Simulation summary

1. Zn-doped rock-salt CaO (8 Zn replacing Ca in 16 formula units), single quasirandom supercell with P1 symmetry at zero stress, pseudocubic axes a, b, c from shortest to longest: r²SCAN+rVV10 (remark: not checked against measurements; includes local shifts around the defects) mean Ca polar displacement along the a axis 0.002 Å, mean Ca polar displacement along the b axis 0.003 Å, average Ca polar off-centering along c 0.006 Å, polarization estimated from nominal ionic charges 4.3 μC cm⁻²